DFT results

Within WC, monoclinic ordered In0.5Ga0.5VO4 [C2/m, #12] (remark: doubtful: it includes the strain energy of another functional's geometry) is found to have a formation energy referenced to the Cmcm phases of InVO4 and GaVO4 of -0.877 meV per atom.